According to HSE06 hybrid DFT, the (1 0 0) surface plane of Pt1 Si2 Ti2 (space group P4/mbm) (9.3-Å-thick slab) has a WF of 3.92 eV. According to r2SCAN+rVV10, the (110) surface of Nb2MoNi (space group P4/mmm) (6.8 Å film) has a WF of 4.64 eV. At the HISS level, the (0 0 1) surface plane of C1 Si1 Ti3 (space group Pnma) (11.8-Å-thick slab) shows a WF of 4.09 eV. At the r2SCAN meta-GGA level, the (1 1 0) surface plane of Co2 Pt3 (space group I4/mmm) (3.8-Å-thick slab) shows a WF of 5.27 eV.